Calculations on Au2Nb3Ta5 in Amm2, No. 38 with r2SCAN meta-GGA yield an average distance d_avg from Nb to the 14 nearest atoms of 3.041 Å.

Calculations on PtNb3Ta in Cm, No. 8 with r2SCAN meta-GGA yield an average distance d_avg from Nb to the 14 nearest atoms of 3.008 Å and an average distance d_avg from Ta to the 14 nearest atoms of 3.008 Å.

Calculations on Ta3NbRu2 in Amm2 with r2SCAN meta-GGA yield an average distance d_avg from Nb to the 14 nearest atoms of 2.966 Å.